* YPdSi2 (R-3m): MACE-MPA-0 (machine-learned potential) lowest optical phonon at the zone centre (negative if imaginary) 127.1 cm⁻¹